First-principles data

## Si dangling bond (backed by two N and one O) with P in place of the Si near the interface of SiO2 on Si3N4, a-Si3N4 side of interface 2, d = 0.7 Å
DFT-HSE06 results
remark: one site in one model; this method missed its lab check
isotropic P-31 hyperfine coupling of the atom with the most spin (charge state -1): 230.5 MHz